DFT results

When an isolated neutral Ar–Sc atom pair (lowest state identified, spin-unrestricted SCF) is calculated with scalar-relativistic r2SCAN, the spin-squared expectation value ⟨S²⟩ at 1.1 Å is 3.89, the spin-squared expectation value ⟨S²⟩ at 1.2 Å is 0.75, the spin-squared expectation value ⟨S²⟩ at 1.3 Å is 0.75, the spin-squared expectation value ⟨S²⟩ at 1.4 Å is 0.76, the spin-squared expectation value ⟨S²⟩ at 1.5 Å is 0.76 and the spin-squared expectation value ⟨S²⟩ at 1.6 Å is 0.77.

When the band of the Si-C stretch of CH3 bonded to Si (mixed with the wag of SiH2 bonded to C and Ge; one mode per cell) at the reacting site after the step SiH3CH3(g) → SiH2CH3* + H* (at two bonded surface atoms (bare Ge and bare Ge)) on Ge(110) surface with all other sites capped by H (computational cell 1.4 nm² in area) is calculated with rev-vdW-DF2 (remark: not checked against measurements; the product may have lower forms), the integrated IR absorption intensity per cell, polarised along the surface normal is 23 km/mol.

We ran DFT (r2SCAN) on wurtzite Zn0.67Mg0.33O with yttrium substituted on 12.5% of cation sites and a compensating cation-vacancy concentration of 6.25% of cation sites (zero external stress, random alloy modelled by one Zn23Mg16Y6O48 SQS, no domain walls) (remark: not checked against measurements) and found that its elastic modulus C11 is 151 GPa, its elastic modulus C12 is 94 GPa, its elastic modulus C13 is 81 GPa, its elastic modulus C33 is 143 GPa and its elastic modulus C44 is 39 GPa.

We ran transition-state theory on HSE06-D3(BJ)//r2SCAN+rVV10 (no better than guessing on published processes) on the initial uptake of tris(acetylacetonato)ruthenium with no inhibitor on amorphous MoO3 with 4.1 OH per nm² (a model of molybdenum's native oxide) versus amorphous Si3N4 with 4.3 NH2 and 4.3 NH per nm² (precursor supplied at 10 Pa) (remark: r2SCAN+rVV10 missed its lab check on sticking probabilities; first steps on ideal surfaces, not a film's selectivity; one patch of a glass that a learned potential made; the limits are for a further step that takes 1 s or no time; the slab has a lower form; this approach missed its lab check on selectivity; uptake on oxidised Mo is rough) and found that its lower limit of log10 of the uptake rate on oxidized Mo over that on Si3N4 at 250 °C is 6.7 and its log10 of the oxidized-Mo/Si3N4 uptake rate ratio, upper limit, at 250 °C is 11.9.